Relaxed structures from a DFT study of cyclo[CCCH2CH2CCCH2CH] adsorbed on Ir(100)

They can include metastable forms and reference structures, such as a clean host or a free molecule. Learned potentials proposed many of the starting structures, and made any amorphous part.

A slab (C8H7Ir80), relaxed in rev-vdW-DF2 with the first 48 atoms held:
95
Lattice="10.9144 0 0 0 10.9144 0 0 0 25" pbc="T T F"
Ir 0 0 6
Ir 2.729 0 6
Ir 5.457 0 6
Ir 8.186 0 6
Ir 0 2.729 6
Ir 2.729 2.729 6
Ir 5.457 2.729 6
Ir 8.186 2.729 6
Ir 0 5.457 6
Ir 2.729 5.457 6
Ir 5.457 5.457 6
Ir 8.186 5.457 6
Ir 0 8.186 6
Ir 2.729 8.186 6
Ir 5.457 8.186 6
Ir 8.186 8.186 6
Ir 1.364 1.364 7.929
Ir 4.093 1.364 7.929
Ir 6.822 1.364 7.929
Ir 9.55 1.364 7.929
Ir 1.364 4.093 7.929
Ir 4.093 4.093 7.929
Ir 6.822 4.093 7.929
Ir 9.55 4.093 7.929
Ir 1.364 6.822 7.929
Ir 4.093 6.822 7.929
Ir 6.822 6.822 7.929
Ir 9.55 6.822 7.929
Ir 1.364 9.55 7.929
Ir 4.093 9.55 7.929
Ir 6.822 9.55 7.929
Ir 9.55 9.55 7.929
Ir 0 0 9.859
Ir 2.729 0 9.859
Ir 5.457 0 9.859
Ir 8.186 0 9.859
Ir 0 2.729 9.859
Ir 2.729 2.729 9.859
Ir 5.457 2.729 9.859
Ir 8.186 2.729 9.859
Ir 0 5.457 9.859
Ir 2.729 5.457 9.859
Ir 5.457 5.457 9.859
Ir 8.186 5.457 9.859
Ir 0 8.186 9.859
Ir 2.729 8.186 9.859
Ir 5.457 8.186 9.859
Ir 8.186 8.186 9.859
Ir 4.102 1.348 11.812
Ir 1.376 1.35 11.804
Ir 6.825 1.356 11.802
Ir 9.546 1.351 11.806
Ir 1.37 4.104 11.811
Ir 4.085 4.097 11.818
Ir 6.82 4.099 11.803
Ir 9.543 4.109 11.802
Ir 1.361 6.821 11.839
Ir 4.084 6.823 11.831
Ir 6.818 6.825 11.808
Ir 9.552 6.83 11.824
Ir 1.356 9.549 11.839
Ir 4.085 9.545 11.827
Ir 6.823 9.545 11.805
Ir 9.555 9.548 11.829
Ir 8.172 0.001 13.639
Ir 5.499 2.729 13.614
Ir 8.185 2.728 13.616
Ir 5.469 5.462 13.639
Ir 8.168 5.457 13.635
Ir 5.459 8.186 13.638
Ir 8.178 8.187 13.638
Ir 5.471 10.906 13.635
Ir 10.897 0.035 13.74
Ir 0.018 2.722 13.665
Ir 2.713 5.447 13.741
Ir 10.882 5.447 13.723
Ir 2.729 8.188 13.656
Ir 10.902 8.188 13.658
Ir 2.718 10.899 13.729
Ir 2.815 2.758 13.77
C 2.079 1.317 15.189
C 0.621 1.414 15.226
C 0.536 4.082 15.21
C 1.987 4.162 15.228
C 3.069 2.16 15.831
H 4.035 1.714 16.082
H 9.625 3.77 16.296
C 10.691 3.532 16.412
C 2.747 3.55 16.405
C 10.856 1.949 16.487
H 9.855 1.505 16.587
H 3.7 4.071 16.576
H 0.528 1.663 17.377
H 2.181 3.543 17.353
H 0.119 3.997 17.354

A slab (C8H7Ir80), relaxed in rev-vdW-DF2 with the first 48 atoms held:
95
Lattice="10.9144 0 0 0 10.9144 0 0 0 25" pbc="T T F"
Ir 0 0 6
Ir 2.729 0 6
Ir 5.457 0 6
Ir 8.186 0 6
Ir 0 2.729 6
Ir 2.729 2.729 6
Ir 5.457 2.729 6
Ir 8.186 2.729 6
Ir 0 5.457 6
Ir 2.729 5.457 6
Ir 5.457 5.457 6
Ir 8.186 5.457 6
Ir 0 8.186 6
Ir 2.729 8.186 6
Ir 5.457 8.186 6
Ir 8.186 8.186 6
Ir 1.364 1.364 7.929
Ir 4.093 1.364 7.929
Ir 6.822 1.364 7.929
Ir 9.55 1.364 7.929
Ir 1.364 4.093 7.929
Ir 4.093 4.093 7.929
Ir 6.822 4.093 7.929
Ir 9.55 4.093 7.929
Ir 1.364 6.822 7.929
Ir 4.093 6.822 7.929
Ir 6.822 6.822 7.929
Ir 9.55 6.822 7.929
Ir 1.364 9.55 7.929
Ir 4.093 9.55 7.929
Ir 6.822 9.55 7.929
Ir 9.55 9.55 7.929
Ir 0 0 9.859
Ir 2.729 0 9.859
Ir 5.457 0 9.859
Ir 8.186 0 9.859
Ir 0 2.729 9.859
Ir 2.729 2.729 9.859
Ir 5.457 2.729 9.859
Ir 8.186 2.729 9.859
Ir 0 5.457 9.859
Ir 2.729 5.457 9.859
Ir 5.457 5.457 9.859
Ir 8.186 5.457 9.859
Ir 0 8.186 9.859
Ir 2.729 8.186 9.859
Ir 5.457 8.186 9.859
Ir 8.186 8.186 9.859
Ir 1.371 1.37 11.825
Ir 4.077 1.366 11.834
Ir 6.801 1.375 11.818
Ir 9.548 1.365 11.801
Ir 1.352 4.086 11.812
Ir 4.089 4.079 11.824
Ir 6.821 4.095 11.815
Ir 9.548 4.093 11.812
Ir 1.368 6.821 11.823
Ir 4.11 6.836 11.807
Ir 6.835 6.834 11.803
Ir 9.551 6.823 11.805
Ir 1.368 9.547 11.822
Ir 4.08 9.546 11.83
Ir 9.552 9.548 11.802
Ir 6.814 9.555 11.802
Ir 8.181 0 13.629
Ir 10.897 0.002 13.632
Ir 8.191 2.725 13.63
Ir 10.872 2.713 13.627
Ir 8.207 5.463 13.633
Ir 5.476 8.206 13.638
Ir 8.177 8.196 13.629
Ir 10.863 8.221 13.637
Ir 5.457 10.898 13.639
Ir 5.494 2.695 13.671
Ir 2.816 5.469 13.734
Ir 5.53 5.465 13.685
Ir 10.902 5.485 13.702
Ir 2.667 8.173 13.747
Ir 2.718 10.896 13.654
Ir 2.66 2.683 13.816
C 3.518 3.883 15.194
C 1.305 5.728 15.24
C 4.361 5.011 15.27
C 2.245 6.826 15.303
C 2.328 3.461 15.878
C 1.328 4.567 16.258
H 0.316 4.146 16.359
H 3.688 7.948 16.432
C 4.307 5.855 16.543
C 3.202 6.964 16.491
H 2.379 2.615 16.574
H 5.284 6.331 16.7
H 1.613 4.938 17.264
H 4.127 5.179 17.395
H 2.615 6.956 17.426
